Calculated properties

WMoTe4, sheet, -2.4% biaxial strain in its plane / DFT-PBE / electron affinity 3.59 eV
Mo3S4Se2, sheet / DFT-r2SCAN / electron affinity 4.06 eV
BiNbS2Se2, 2D sheet, +4.5% in-plane biaxial strain / HSE06@PBE (remark: doubtful) / electron affinity 4.48 eV
InGaS2, sheet, on the lattice of InGaSe2 / DFT-PBE (remark: doubtful) / electron affinity 5.21 eV
Ca2ZnCl6, 2D sheet / DFT-PBEsol / electron affinity 3.69 eV
W2Se3S, 2D sheet, -1% in-plane biaxial strain / DFT-PBE / electron affinity 3.51 eV
PtTe2 (platinum ditelluride), 2D sheet / DFT-HSE06 / electron affinity 4.00 eV
HfSnS4, 2D sheet, ε = +4.5% along the shortest lattice translation, zero transverse strain / DFT (LDA) / electron affinity 6.46 eV
BiSbSTe2, 2D sheet, +0.5% in-plane biaxial strain / DFT-HSE06 / electron affinity 4.43 eV
YSbS3, 2D sheet / AM05 / electron affinity 4.20 eV
AlP, sheet / DFT (LDA) / electron affinity 3.28 eV
BiSbSe3, 2D sheet / DFT-PBEsol / electron affinity 5.05 eV